Simulation summary

[HSE06] monoclinic ZrO2 (P21/c), Mg on Zr's site, charge -2: k_stretch(Mg–O) for the 5th nearest O = -0.9 eV/Å²